Calculated properties

1. MnFeCoNi5 (Pmmm): DFT (PBEsol) density of electronic states g(E) within roughly 0.2 eV on either side of the Fermi level 0.808 states/eV per atom, spin polarization around the Fermi energy -16.11 %, largest on-site spin moment 3.051 μ_B
2. Fe₄O₃S₃ (R32): DFT (PBE) (remark: not the ground state; doubtful: the run may have ended in a false, metastable or unconverged electronic or spin state) density of electronic states g(E) within roughly 0.2 eV on either side of the Fermi level 0.865 states/eV per atom, spin polarization around the Fermi energy -6.41 %, largest on-site spin moment 3.345 μ_B
3. SnGe (R3̄m), -4.5% biaxial strain in the (11-20) plane, other dimensions held: DFT (PBEsol) density of electronic states g(E) within roughly 0.2 eV on either side of the Fermi level 0.191 states/eV per atom, mean magnitude of the group velocity on the Fermi surface 4.787 10⁵ m/s, energy relative to the unstrained structure 48.11 meV per atom, mean in-plane stress σ_∥ (positive = tensile) -6.300 GPa
4. BiRuO3 (R3c), +2.4% uniaxial strain along [0001], other dimensions held: TPSS density of electronic states g(E) within roughly 0.2 eV on either side of the Fermi level 0.679 states/eV per atom
5. B1 ZrC: DFT (PBEsol) density of electronic states g(E) within roughly 0.2 eV on either side of the Fermi level 0.153 states/eV per atom, mean magnitude of the group velocity on the Fermi surface 5.589 10⁵ m/s
6. CsCl-type GaCo: DFT (r2SCAN) density of electronic states g(E) within roughly 0.2 eV on either side of the Fermi level 0.619 states/eV per atom, mean magnitude of the group velocity on the Fermi surface 2.512 10⁵ m/s, G_H 82.89 GPa, E_Hill 218.8 GPa, elastic constant C11 262.3 GPa, elastic constant C12 171.9 GPa
7. A15 GaNb₃: DFT (PBEsol) density of electronic states g(E) within roughly 0.2 eV on either side of the Fermi level 1.440 states/eV per atom
8. rhombohedral Sb (R-3m), +1% biaxial strain in the (0001) plane, other dimensions held: RPBE (remark: doubtful: the k-mesh, or the interpolation on it, may be too coarse) density of electronic states g(E) within roughly 0.2 eV on either side of the Fermi level 0.061 states/eV per atom
9. Nb₂HfCN₂ (P3̄m1): revPBE density of electronic states g(E) within roughly 0.2 eV on either side of the Fermi level 0.362 states/eV per atom
10. Ru₂TaPt (Fm3̄m), on the lattice of TiTaRu2: DFT (PBE) density of electronic states g(E) within roughly 0.2 eV on either side of the Fermi level 1.349 states/eV per atom, mean magnitude of the group velocity on the Fermi surface 2.912 10⁵ m/s, elastic constant C11 177.1 GPa, elastic constant C12 313.8 GPa, elastic constant C44 155.1 GPa, direction-averaged Drude plasma frequency 5.046 eV
11. antiperovskite InLa₃N: MS2 density of electronic states g(E) within roughly 0.2 eV on either side of the Fermi level 0.485 states/eV per atom
12. Sc₂YAlO₆ (P4/mmm): DFT (PBEsol) density of electronic states g(E) within roughly 0.2 eV on either side of the Fermi level 0.787 states/eV per atom